Formula & Space group & System & Theory & Remark & Result \\
\hline
monoclinic HfO2 & P21/c & complex of a Si-for-Hf substitution and a Sc-for-Hf substitution (Si_Hf–Sc_Hf), charge -2, C1 symmetry, local vibrational mode: the highest of 2, mainly a stretch of O-Si & r2SCAN meta-GGA & - & share of the mode's kinetic energy (on an O 1.65 Å from the defect's Si) 0.71; share of the mode's kinetic energy (on the defect's Si) 0.17; share of the mode's kinetic energy (on an O 1.68 Å from the defect's Si) 0.04 \\
gallium vacancy near the heterointerface of pseudomorphic Al0.25Ga0.75N grown on GaN(0001) & - & 6.2 Å into GaN from interface 1, Ga-polarity (0001) face of GaN touching Al0.25Ga0.75N, 4 bonds to N & HSE06 hybrid DFT & one site in one model; the defect moves or rebonds away from this site & net spin moment (charge state +2) 1 μB; shortest distance across the vacancy, N-N (charge state +2) 1.42 Å; largest Hirshfeld spin of one atom, on N (charge state +2) 0.42 μB \\
ordered Hf0.5Zr0.5O2 & Cmmm & Er-for-Zr substitution (Er_Zr) & HSE06 hybrid DFT & - & displacement of the Er atom from the lattice site (charge +1) 0.09 Å \\
hydroxylated rutile SnO2(110), with 4.7 terminal OH and 4.7 bridging OH per nm² & - & reaction O-H* + ZnMe2 → O-ZnMe* + CH4 (first ligand exchange), 1.29 nm² cell & transition-state theory on rev-vdW-DF2//r2SCAN+rVV10 & r2SCAN+rVV10 missed its lab check on barriers; sensitive to the slab's thickness & log10 of the rate of crossing the barrier in s⁻¹ (from the gas at 1 Torr, per free site, 100 °C) -0.1; log10 of the rate of crossing the barrier in s⁻¹ (from the gas at 1 Torr, per free site, 200 °C) 0.2; log10 of the rate of crossing the barrier in s⁻¹ (from the gas at 1 Torr, per free site, 300 °C) 0.4; log10 of the rate of crossing the barrier in s⁻¹ (from the gas at 1 Torr, per free site, 400 °C) 0.6; log10 of the rate constant of crossing the barrier in s⁻¹ (from the adsorbed state, 100 °C) 7.8; log10 of the rate constant of crossing the barrier in s⁻¹ (from the adsorbed state, 200 °C) 8.7 \\
an extra Ga atom in amorphous ZrO2 & - & charge +1, mean over cells' lowest sites & r2SCAN meta-GGA & this method missed its lab check; a learned potential made the glass & distance from Ga to its nearest atom 2.06 Å \\
aqueous H2O2 oxidation of Si–H in Si(SiH3)(OH)2-H with HF present, a cluster model of Si & - & 1 mol dm⁻³ preassociated etchant, 3 further water molecules treated explicitly, oxidation in more than one elementary step & r2SCAN-D4/SMD//B3LYP-D4 & this method missed its lab check; the change with temperature is unreliable & log10 of the Eyring rate per bond in s⁻¹ (80 °C, 1 mol/L of preassociated etchant) 3.6 \\
a-Ga-Zn-O (cation ratio Ga:Zn = 2:1) & - & Ga atom (bonded to 4 O; 3.47 Å from the defect) at interstitial H (charge -1; as a hydroxyl; nearest metals Ga at 2.4 Å, Ga at 2.5 Å, Ga at 2.6 Å, Ga at 2.8 Å and Zn at 3.0 Å) & r2SCAN meta-GGA & such values missed their lab check; a learned potential made the glass; metals trap two of the electrons; includes a lasting rearrangement of the glass & quadrupole coupling C_Q of ⁷¹Ga 14.1 MHz; field-gradient asymmetry η 0.16 \\
GaAs & - & Ag-for-Ga substitution (Ag_Ga), total magnetic moment 2 μB for q = 0 and 1 μB for q = -1 & DD-r2SCAN & such values missed their lab check & relaxation energy (charge 0, from the geometry of charge -1) 0.08 eV; Huang Rhys factor (charge 0, from the geometry of charge -1) 5.5; effective phonon energy (charge 0, along the 0/-1 configuration coordinate) 13 meV; relaxation energy (charge -1, from the geometry of charge 0) 0.09 eV; Huang Rhys factor (charge -1, from the geometry of charge 0) 5.9; effective phonon energy (charge -1, along the 0/-1 configuration coordinate) 13 meV \\
transition state for conversion of Pt(CH2CHCH2)2 and HBr into Pt(CH2CHCH2)Br and CH3CHCH2 by homogeneous vapor-phase protonolysis & - & reaction path with 2S+1 = 1 & ωB97X-D3(BJ) & - & H-C distance (forming bond) 1.42 Å; H-C Mayer bond order (forming bond) 0.40 \\
monoclinic ZrO2 & P21/c & vanadium-for-Zr substitution, charge 0, spin 1/2, about C1 symmetry, nucleus: V with 6 O at 1.76 to 2.35 Å, part of the defect and with the most spin & DD-PBE0 on HSE06 geometries & not checked against measurements & quadrupole coupling eQVzz/h of ⁵¹V -9.93 MHz \\
p(2×2) buckled-dimer reconstruction of clean Ge(100) & - & band of the antisymmetric C-H stretch of CH3 bonded to C (7 modes per cell) at the reacting site after the step Hf(NEtMe)4 → Hf(NEtMe)3* + NEtMe*, computational cell 1.3 nm² in area & DFT (PBEsol) & another conformer than in r2SCAN+rVV10; the product may have lower forms & harmonic wavenumber (intensity-weighted mean) 3021 cm-1 \\
aqueous cleavage of the Ti-N bond of Ti(OOH)(OH)2-NHTi(OH)3 (a cluster model of titanium nitride in peroxide) by HF with H3O⁺ & - & extra explicit H2O: 3, etchant: 1 mol/L, preassociated, pathway: metal binds incoming ligand first & r2SCAN-D4/SMD//B3LYP-D4 & this method missed its lab check; the change with temperature is unreliable; the metal has fewer neighbors than in many solids, so may react far more easily than its film; the metal may hold too few waters; ωB97M-V's barriers on metals are below measured ones; forms with a further bridge, which can be much lower, were left out & log10 of the Eyring rate per bond in s⁻¹ (80 °C, 1 mol/L of preassociated etchant) 8.2 \\
4H-SiC & P63mc & complex of a Ti-for-Si substitution and a Ge-for-Si substitution (Ti_Si–Ge_Si), hk configuration on Si sites, total magnetic moment 0 μ_B for q = 0 and 1 μ_B for q = -1 & HISS + one-dimensional multiphonon theory with HSE06 coupling & the pair isn't bound at some charges; such values missed their lab check badly, and real capture can be far faster & direct multiphonon capture cross-section at 300 K (electron capture at charge 0) 5.6e-17 cm² \\
otherwise H-terminated Si(001)-(2×1) & - & reaction Si4H10(g) → Si2H5* + Si2H5* (dissociative adsorption) at neighbouring atoms of two dimers in one row (bare Si and bare Si), slab model with a 2.36 nm² lateral cell & r2SCAN+rVV10 & - & Si-Si distance at the transition state (a bond that the reaction forms, shorter of two) 2.79 Å; Si-Si distance at the transition state (a bond that the reaction forms, longer of two) 3.19 Å; Si-Si distance at the transition state (a bond that the reaction breaks) 2.36 Å; lower bound on the transition state's imaginary frequency 92 cm-1 \\
Si-N cleavage reaction in the SiN_x wet etch by aqueous HF (model cluster SiF3-N(SiH3)2) & - & A-type (associative) path, +1 explicit H2O, 1 M etchant & DLPNO-CCSD(T)/CBS//B3LYP-D4 plus ωB97M-V/SMD solvation & this method missed its lab check & Gibbs energy of the third intermediate relative to the separated reactants (adduct, 25 °C) -5.0 kJ/mol; Gibbs energy of the product complex relative to the separated reactants (25 °C) -27.1 kJ/mol \\
Al(C2H5)Cl* → Al(C2H5)* + Cl* on the Al-terminated NiAl(100) surface & - & - & rev-vdW-DF2 & - & Al-Cl distance in the transition state (breaking bond) 2.96 Å; magnitude of the transition state's imaginary frequency (rigid slab) 91 cm-1; zero-point correction to the forward barrier -0.01 eV \\
clean GaP(110) & - & reaction As (adatom) + P (top layer) → As (top layer) + P (adatom) (an adatom's exchange into the top layer), 1.25 nm² cell & rev-vdW-DF2//r2SCAN+rVV10 & not checked against measurements & reaction energy 0.30 eV \\
bare tetragonal SrTiO3(001), SrO-ended & - & ordered monolayer of the carboxylic acid C9H18O2 (R-COOH → RCOO* + H*, R = octyl, H* on a surface anion), Γ = 3.3 molecules nm⁻², 1/cell & rev-vdW-DF2 & not checked against measurements & reaction energy per molecule (from the uncoated surface and the gas, negative if favourable) -2.80 eV; reaction energy per area (from the uncoated surface and the gas, negative if favourable) -9.3 eV/nm² \\
a single Mn adatom on Pt(111) under 1.5% of biaxial compression & - & - & RPBE & the same calculation in r2SCAN+rVV10 missed its lab check on metal adatoms & adsorption energy from the free atom (negative if bound) -3.477 eV \\
thermal ALD of copper on Cu(111) from Cu(1-dimethylamino-2-propoxide)2 with HI then H2 as co-reactants & - & doses: 10 Pa for 2 s then 100 Pa for 10 s then 100 Pa for 10 s, with 5 s purges, dmap: 1-dimethylamino-2-propoxide & a mean-field microkinetic model on RPBE//rev-vdW-DF2 (worse than guessing on published processes) & this model missed its lab check; deposition by the precursor itself is probably false at low temperatures; the precursor already loosens a ligand as it lands; the model has no sink for the precursor's carbon, so any that stays limits growth; no growth of Cu; that may be false, as this functional puts deposition too far uphill & net Cu growth per cycle (100 °C) 0.00 atoms/nm²; net Cu growth per cycle (200 °C) -0.011 atoms/nm² \\
amorphous Ga-Zn oxide (Ga:Zn = 1:5) & - & Zn atom (bonded to 4 O; 3.18 Å from the defect) at interstitial H (charge -1; as H on metal; nearest metals Zn at 1.7 Å, Ga at 1.8 Å, Zn at 2.2 Å, Zn at 3.0 Å and Zn at 3.1 Å) & r2SCAN meta-GGA & not checked against measurements; a learned potential made the glass; usually not the lowest form at this charge; without the cell's charged background, about 0.2 eV higher per unit of positive charge; with the core hole its sign may differ & initial-state Zn 1s binding-energy shift (relative to its element's mean in the defect-free film) -0.01 eV; initial-state Zn 1s binding-energy shift (relative to the same atom without the defect) 0.09 eV \\
CH2CH2I adsorbed on Rh(111) precovered with 3.0 PF3 per nm² & - & 1.01 nm² cell & r2SCAN+rVV10//rev-vdW-DF2 & the same calculation in rev-vdW-DF2 missed its lab check on clean surfaces; an adsorbed state may be short-lived; the slab's lower magnetic state isn't used & formation energy (against CH4(g), HI(g) and H2(g)) 0.60 eV \\
V_O near the SiO2/Si(110) interface & - & 2-coordinated site (all Si) in amorphous SiO2, 5.1 Å away from interface 1 & HSE06 hybrid DFT & one site in one model & net spin moment (charge state 0) 0.00 μB; shortest distance across the vacancy, Si-Si (charge state 0) 2.39 Å \\
a-In-Zn-O (cation ratio In:Zn = 1:1) & - & In atom (bonded to 5 O; 2.95 Å from the defect) at an O vacancy with one H 2.3 Å away (charge -1; as H on metal; the missing O was bonded to 1 In and 3 Zn; the metals nearest to the vacant site are In at 1.9 Å, Zn at 2.0 Å, Zn at 2.2 Å, Zn at 2.2 Å and In at 3.0 Å) & r2SCAN meta-GGA & not checked against measurements; a learned potential made the glass; it may ionize in a larger cell; metals trap two of the electrons, and in HSE06 such forms are almost never as stable as charge +1; without the cell's charged background, about 0.2 eV higher per unit of positive charge; with the core hole its sign may differ & initial-state In 1s binding-energy shift (relative to its element's mean in the defect-free film) -0.07 eV; initial-state In 1s binding-energy shift (relative to the same atom without the defect) 0.05 eV \\